First-principles data

Ir3MoTi4 (I4/mmm), at the lattice parameters of Hf4MoIr3; DFT (PBEsol); elastic constant C33: 239.8 GPa; elastic constant C44: 51.00 GPa; Poisson's ratio (Hill average): 0.298; longitudinal speed of sound in a polycrystal: 4.142 km/s; transverse speed of sound in a polycrystal: 2.221 km/s; elastic Debye temperature: 286.8 K
AsAu3H3La3Sb2 (R3); DFT (PBEsol); elastic constant C33: 97.15 GPa; elastic constant C44: 53.24 GPa; Poisson's ratio (Hill average): 0.269; longitudinal speed of sound in a polycrystal: 3.891 km/s; transverse speed of sound in a polycrystal: 2.186 km/s; elastic Debye temperature: 269.4 K